Simulation summary

Crystal  Symmetry  Case  Method  Remark  Result  observed
orthorhombic CaAl$_{2}$Se$_{2}$S$_{2}$  Cccm  600 K  r2SCAN  -  lattice thermal conductivity (a) 1.8 W/(m K); lattice thermal conductivity (b) 0.74 W/(m K); lattice thermal conductivity (c) 0.60 W/(m K)  -
monoclinic CsRbHgBr$_{4}$  P2$_{1}$/m  -  r²SCAN+rVV10  has imaginary modes  most imaginary phonon frequency -18 cm-1; highest phonon frequency 188 cm-1; highest longitudinal phonon frequency at gamma 188 cm-1  -
rhombohedral MgTe (magnesium telluride)  R3m  -  r²SCAN and r²SCAN+rVV10  -  highest polar longitudinal frequency 292 cm-1  MgTe (phase not stated): zone-centre LO phonon = 292 cm⁻¹ (300 K, Raman spectroscopy)
tetragonal CaBiSe$_{2}$F  P4/nmm  300 K  r²SCAN+rVV10  -  frequency below which heat is carried in 100 nm grains (50%) 63 cm-1; frequency below which heat is carried in 100 nm grains (90%) 153 cm-1  -